revPBE+D3 run on H4B2O4 [P21/c] finished: formation energy = -1.30 eV/atom; vs measured: H4B2O4 (phase not stated): formation enthalpy = -1410 kJ/mol (single crystal, 298.15 K, solution reaction calorimetry)
r2SCAN+rVV10 run on wurtz-stannite CdLi2GeS4 finished: formation energy = -1.00 eV/atom
MS2 run on ErCl3 [C2/m] finished: formation energy = -2.41 eV/atom; vs measured: formation enthalpy = -998.7 kJ/mol (298 K)
RPBE run on Pb5Ge3O11 [P3] finished: formation energy = -1.32 eV/atom
revPBE run on corundum-type Nb2Co4O9 finished: formation energy = -1.44 eV/atom
AM05 run on A15 IrCr3 finished: formation energy = -0.07 eV/atom
PBE+D3 run on Mo10Ag6O33 [P-1] finished: formation energy = -1.57 eV/atom
r2SCAN+D4 run on chalcopyrite AlCuS2 [I-42d] finished: formation energy = -0.97 eV/atom